Simulation summary

1. gas-phase dissociative electron attachment e⁻ + CaMe2 → CaMe⁻ + CH3: r2SCAN-D4//ωB97X-D3(BJ) (remark: not checked against measurements) thermochemical threshold energy at 0 K 1.17 eV
2. electron-impact dissociative attachment of Si$_2$H$_5$ gas forming SiH$_3$SiH and H⁻: CCSD(T)//ωB97X-D3(BJ) (remark: not checked against measurements) thermochemical threshold energy at 0 K 2.29 eV
3. gas-phase dissociative ionization e⁻ + MoCp(NO) → MoCp⁺ + NO + 2 e⁻: ωB97M-V//ωB97X-D3(BJ) (remark: not checked against measurements; a ground state's spin is unsure; spin-contaminated) thermochemical threshold energy at 0 K 8.87 eV
4. gas-phase dissociative ionization e⁻ + Mo(NtBu)2Br2 → Mo(NtBu)Br2 + NtBu⁺ (rearranged) + 2 e⁻: PBE0-D3(BJ)//ωB97X-D3(BJ) (remark: not checked against measurements; the double hybrid and the other functionals disagree) thermochemical threshold energy at 0 K 10.22 eV